First-principles data

When trigonal Ca₂CuNi₃SiSn (P3m1) is calculated with DFT (LDA), the electronic DOS in a window of about ±0.2 eV centered on the Fermi energy is 0.525 states/eV per atom. When orthorhombic Hg₂MgO₄Zn (Pmm2) is calculated with r2SCAN+D4, the electronic DOS in a window of about ±0.2 eV centered on the Fermi energy is 0.103 states/eV per atom.